Simulation summary

Q: What does RPBE on rescaled r²SCAN geometries give for the bound B–vacancy pair, with the vacancy on the Ta site, in NTa (P-62m) (lowest in energy of the symmetry-distinct Ta sites) (remark: not checked against measurements; includes the vacancy's move to another kind of site)?
A: The log10 of the vacancy-to-host-atom ratio at which half of the boron is trapped at 100 °C is -25.6, the log10 of the vacancy-to-host-atom ratio at which half of the boron is trapped at 400 °C is -14.2 and the log10 of the vacancy-to-host-atom ratio at which half of the boron is trapped at 800 °C is -9.0.

Task: estimate the GGA-PBEsol result for Mo diffusion along the Σ7 (21-30)[0001] symmetric tilt grain boundary in hcp Ru (remark: the same calculation in r2SCAN missed its lab check).
Answer: relative energy of substitutional Mo, referenced to the most stable Mo state there 0.00 eV, energy of the Mo–vacancy pair on the Ru lattice sites above the Mo ground-state configuration there 1.32 eV and ΔE of the Mo interstitial or interstitialcy vs. the most stable Mo configuration there 1.46 eV

Task: estimate the rev-vdW-DF2 result for HCOOH* decomposition to COOH* and H* on the (110) face of molybdenum carrying 2.3 acetylacetonate groups per square nanometer (1.75 nm² cell, acac: acetylacetonate) (remark: this method missed its lab check on clean surfaces' barriers; the layer has a lower arrangement that the search missed; any barrier to entering the layer is left out; the saddle is mainly another motion than the bond's breaking).
Answer: TS energy vs. gas-phase reactant -1.02 eV

Task: estimate the RPBE result for fluorine diffusion along the Σ5 (210)[001] symmetric tilt grain boundary in fcc rhodium (remark: the same calculation in r2SCAN missed its lab check).
Answer: diffusion activation energy along [001], including any defect formation 0.64 eV, diffusion activation energy along [1-20], including any defect formation 1.09 eV, change in diffusion activation energy from bulk to boundary (direction of lowest activation energy) -1.68 eV and difference between grain-boundary and bulk activation energies plus segregation energy (lowest-barrier direction) -2.91 eV

Q: What does r²SCAN give for an Y dopant on a Si site in 4H-CSi (P63mc) (at the k site of Si, total magnetic moment 1 μ_B for q = 0 and 0 μ_B for q = -1) (remark: such values missed their lab check)?
A: The E_rel (q = 0, from the q = -1 geometry) is 0.26 eV, the Huang–Rhys factor in charge state 0, starting from the geometry of charge state -1 is 6.4, the effective harmonic phonon energy of the q = 0 potential energy curve in the 0/-1 configuration coordinate diagram is 31 meV, the E_rel (q = -1, from the q = 0 geometry) is 0.40 eV, the Huang–Rhys factor in charge state -1, starting from the geometry of charge state 0 is 9.9 and the effective harmonic phonon energy of the q = -1 potential energy curve in the 0/-1 configuration coordinate diagram is 34 meV.

Q: What does HSE06-D3(BJ)//r²SCAN+rVV10 with a CCSD(T) cluster correction give for the etch step (*O)(*Si)(*SiF)SiF + F(g) → (*O)(*SiF)SiF2 + *Si• (F• breaking the Si-Si back bond; O inserted in one of its back bonds) on Si(100)(2×1)-F, one F atop each dimer atom (1.18 nm² slab cell) (remark: not checked against measurements; its electronic state is in doubt)?
A: The reaction energy from the separated reactants to the product is -4.34 eV.

Task: estimate the rev-vdW-DF2//r²SCAN+rVV10 result for the reaction ScBr2* + F* + HBr(g) → ScBr3* + HF(g) at a top Sc atom (originally bonded to 6 F) on ScF3(100) at its sixfold site (1.62 nm² cell) (remark: not checked against measurements; a state may be metastable).
Answer: ΔE_rxn for the ligand-uptake step 0.82 eV

Q: What does r²SCAN+rVV10 give for the etch step (*CH2)Si(CH3)3 + HCl(g) → *CH3 + SiCl(CH3)3(g) (HCl breaking the last Si-C back bond) on hydroxylated (101) face of α-cristobalite (SiO2) bearing 4.9 Q³ silanols per nm² (A_cell = 1.63 nm²)?
A: The outward surface dipole change per cell from before to after the step, with any gas-phase product removed is 0.00 e Å.

Task: estimate the r²SCAN+rVV10 result for the band of the bend of OH bonded to Ti (mixed with the Ti-O stretch of OH bonded to Ti; the 2nd highest in wavenumber of 4 such; 2 modes per cell) on anatase-phase TiO2(001) with 4.7 monodentate OH per nm² (1.3 nm² per periodic cell) (remark: such values missed their lab check in r2SCAN+rVV10; the real surface's full reconstruction is left out).
Answer: intensity-weighted average harmonic wavenumber 888 cm⁻¹ and harmonic band position after H → D exchange 646 cm⁻¹

Task: estimate the HSE06 on r²SCAN+rVV10 geometries result for wurtzite AlN with Be on 25% of the cation sites and Ti on 25% of the cation sites (stress-free, one quasi-random Al24Be12Ti12N48 cell) (remark: this method missed its lab check).
Answer: calculated E_gap (counting any defect levels) 2.9 eV

Q: What does transition-state theory on PBEsol with r²SCAN+rVV10's prefactor give for a single gold adatom at the B-type step edge, with its triangular microfacet, on aluminum (111) (remark: the same calculation in r2SCAN+rVV10 missed its lab check on barriers; the prefactor is assumed, and may be tenfold off; only a scale, as the barrier is under 3 kT)?
A: The k_ex,down per path (T = 25 °C) is 2.9e+11 s⁻¹, the k_ex,down per path (T = 100 °C) is 3.9e+11 s⁻¹, the k_ex,down per path (T = 250 °C) is 5.7e+11 s⁻¹ and the k_ex,down per path (T = 400 °C) is 7e+11 s⁻¹.

Task: estimate the RPBE result for Os (P63/mmc) (in tension along [2-1-10], other stresses relaxed).
Answer: σ_true (tension, ε = 13.8%) 35.5 GPa and σ_true (tension, ε = 15%) 33.6 GPa